A Ga atom (bonded to 5 O; 3.89 Å from the defect) at an O vacancy with one H 3.0 Å away (charge -1; as H on metal; the missing O was bonded to 2 Ga and 1 Zn; the metals nearest to the vacant site are Zn at 1.8 Å, In at 2.0 Å, In at 2.5 Å, Ga at 3.3 Å and Ga at 3.5 Å) in amorphous indium gallium zinc oxide with an atomic ratio of In:Ga:Zn = 2:3:1 was studied in r2SCAN meta-GGA (remark: such values missed their lab check; a learned potential made the glass; metals trap two of the electrons, and in HSE06 such forms are almost never as stable as charge +1; includes a lasting rearrangement of the glass), where its ⁷¹Ga quadrupolar coupling constant C_Q equals -11.7 MHz and its electric field gradient asymmetry parameter equals 0.42.
A Ga atom (bonded to 5 O; 3.86 Å from the defect) at interstitial H (charge -1; as H on metal; nearest metals Ga at 1.6 Å, Zn at 2.5 Å, Zn at 3.0 Å, Zn at 3.1 Å and Zn at 3.2 Å) in amorphous Ga-Zn oxide (Ga:Zn = 2:1) was studied in HSE06 on r²SCAN geometries (remark: such values missed their lab check; a learned potential made the glass; usually not the lowest form at this charge), where its ⁷¹Ga quadrupolar coupling constant C_Q equals 30.7 MHz.
Within LAK on r²SCAN geometries, a Ga atom (bonded to 4 O at 1.82 to 1.87 Å) in amorphous In-Ga oxide (In:Ga = 1:5) (defect-free, quenched sample 7) (remark: such values missed their lab check; a learned potential made the glass) is found to have a ⁷¹Ga quadrupolar coupling constant C_Q of -14.7 MHz.
Within LAK on r²SCAN geometries, a Ga atom (bonded to 4 O; 2.39 Å from the defect) at interstitial H (charge +1; as a hydroxyl; nearest metals Ga at 2.4 Å, In at 2.5 Å, In at 2.5 Å, Zn at 2.7 Å and Ga at 2.9 Å) in amorphous In-Ga-Zn oxide (In:Ga:Zn = 1:3:2) (remark: such values missed their lab check; a learned potential made the glass) is found to have a ⁷¹Ga quadrupolar coupling constant C_Q of 19.1 MHz.
Within r2SCAN meta-GGA, a Ga atom (bonded to 5 O; 3.50 Å from the defect) at an O vacancy with one H 3.0 Å away (charge -1; as H on metal; the missing O was bonded to 3 Ga; the metals nearest to the vacant site are Ga at 1.0 Å, Ga at 1.8 Å, Ga at 2.5 Å, Ga at 3.0 Å and Ga at 3.2 Å) in a-Ga2O3 (remark: such values missed their lab check; a learned potential made the glass; metals trap two of the electrons; includes a lasting rearrangement of the glass) is found to have a ⁷¹Ga quadrupolar coupling constant C_Q of -21.2 MHz and an electric field gradient asymmetry parameter of 0.88.
Within r2SCAN meta-GGA, a Ga atom (bonded to 5 O; to 4 O without the defect; 3.43 Å from the defect) at interstitial H (charge -1; as a hydroxyl; nearest metals Zn at 2.4 Å, Zn at 2.5 Å, Ga at 2.6 Å, Zn at 2.7 Å and Ga at 2.9 Å) in amorphous GaZnO_x (Ga/Zn = 1/1) (remark: such values missed their lab check; a learned potential made the glass; metals trap two of the electrons; the sign means little, as η is near 1) is found to have a ⁷¹Ga quadrupolar coupling constant C_Q of -8.5 MHz and an electric field gradient asymmetry parameter of 0.98.
A Ga atom (bonded to 4 O; 3.89 Å from the defect) at an O vacancy (charge +2; the missing O was bonded to 2 In and 1 Ga; nearest metals Ga at 2.1 Å, In at 2.2 Å, In at 2.3 Å, In at 3.1 Å and Zn at 3.4 Å) in amorphous indium gallium zinc oxide with an atomic ratio of In:Ga:Zn = 3:1:1 was studied in LAK on r²SCAN geometries (remark: such values missed their lab check; a learned potential made the glass), where its ⁷¹Ga quadrupolar coupling constant C_Q equals -16.5 MHz.
A Ga atom (bonded to 4 O; 3.09 Å from the defect) at an O vacancy with one H 2.3 Å away (charge -1; as H on metal; the missing O was bonded to 1 In and 3 Ga; the metals nearest to the vacant site are Ga at 1.6 Å, Ga at 1.7 Å, Ga at 2.3 Å, In at 2.7 Å and Ga at 3.3 Å) in amorphous In-Ga oxide (In:Ga = 1:2) was studied in r2SCAN meta-GGA (remark: such values missed their lab check; a learned potential made the glass; metals trap two of the electrons, and in HSE06 such forms are almost never as stable as charge +1), where its ⁷¹Ga quadrupolar coupling constant C_Q equals 14.2 MHz and its electric field gradient asymmetry parameter equals 0.71.
A Ga atom (bonded to 4 O; 3.16 Å from the defect) at an O vacancy (charge 0; the missing O was bonded to 1 In, 1 Ga and 1 Zn; nearest metals Ga at 1.7 Å, Zn at 1.7 Å, In at 2.9 Å, Ga at 3.1 Å and Ga at 3.2 Å) in amorphous indium gallium zinc oxide with an atomic ratio of In:Ga:Zn = 1:2:1 was studied in HSE06 on r²SCAN geometries (remark: such values missed their lab check; a learned potential made the glass; includes a lasting rearrangement of the glass), where its ⁷¹Ga quadrupolar coupling constant C_Q equals -23.8 MHz.
Within r²SCAN with semicore states, a Ga atom (bonded to 5 O at 1.89 to 2.01 Å) in amorphous Ga-Zn oxide (Ga:Zn = 5:1) (defect-free, quenched sample 6) (remark: such values missed their lab check; a learned potential made the glass) is found to have a ⁷¹Ga quadrupolar coupling constant C_Q of 14.6 MHz.
Within r2SCAN meta-GGA, a Ga atom (bonded to 5 O; 3.79 Å from the defect) at an O vacancy (charge +2; the missing O was bonded to 2 In and 1 Ga; nearest metals Ga at 2.1 Å, In at 2.4 Å, In at 2.4 Å, In at 3.5 Å and Ga at 3.7 Å) in amorphous indium gallium zinc oxide with an atomic ratio of In:Ga:Zn = 3:2:1 (remark: such values missed their lab check; a learned potential made the glass) is found to have a ⁷¹Ga quadrupolar coupling constant C_Q of 24.5 MHz and an electric field gradient asymmetry parameter of 0.34.
Within r2SCAN meta-GGA, a Ga atom (bonded to 4 O; 3.94 Å from the defect) at an O vacancy (charge +2; the missing O was bonded to 2 Ga and 1 Zn; nearest metals Ga at 1.6 Å, Ga at 2.0 Å, Zn at 2.4 Å, Ga at 3.3 Å and Zn at 3.3 Å) in amorphous In-Ga-Zn oxide (In:Ga:Zn = 1:3:6) (remark: such values missed their lab check; a learned potential made the glass; includes a lasting rearrangement of the glass; the sign means little, as η is near 1) is found to have a ⁷¹Ga quadrupolar coupling constant C_Q of 14.2 MHz and an electric field gradient asymmetry parameter of 0.96.
Within HSE06 on r²SCAN geometries, a Ga atom (bonded to 4 O; 2.82 Å from the defect) at an O vacancy holding one H (charge +1; as H on metal; the missing O was bonded to 1 In and 2 Ga; nearest metals Ga at 1.9 Å, In at 2.3 Å, Ga at 2.8 Å, In at 3.5 Å and In at 3.6 Å) in amorphous In-Ga oxide (In:Ga = 1:1) (remark: such values missed their lab check; a learned potential made the glass) is found to have a ⁷¹Ga quadrupolar coupling constant C_Q of 23.8 MHz.
Within LAK on r²SCAN geometries, a Ga atom (bonded to 5 O; 3.97 Å from the defect) at interstitial H (charge -1; as a hydroxyl; nearest metals Zn at 2.4 Å, Ga at 2.5 Å, In at 2.6 Å, Zn at 2.7 Å and Zn at 2.7 Å) in amorphous indium gallium zinc oxide with an atomic ratio of In:Ga:Zn = 1:4:1 (remark: such values missed their lab check; a learned potential made the glass; it may ionize in a larger cell; metals trap two of the electrons, and in HSE06 such forms are almost never as stable as charge +1) is found to have a ⁷¹Ga quadrupolar coupling constant C_Q of -7.4 MHz.
A Ga atom (bonded to 4 O; 3.86 Å from the defect) at an O vacancy holding two H (charge 0; as two H on metals; the missing O was bonded to 1 In and 2 Ga; nearest metals Ga at 1.9 Å, Ga at 2.0 Å, In at 2.5 Å, In at 3.1 Å and In at 3.3 Å) in amorphous InGaO_x (In/Ga = 2/1) was studied in r2SCAN meta-GGA (remark: such values missed their lab check; a learned potential made the glass), where its ⁷¹Ga quadrupolar coupling constant C_Q equals 29.7 MHz and its electric field gradient asymmetry parameter equals 0.61.
A Ga atom (bonded to 4 O at 1.82 to 1.88 Å) in amorphous indium gallium zinc oxide with an atomic ratio of In:Ga:Zn = 5:1:3 (defect-free, quenched sample 5) was studied in r²SCAN with semicore states (remark: such values missed their lab check; a learned potential made the glass), where its ⁷¹Ga quadrupolar coupling constant C_Q equals -10.1 MHz.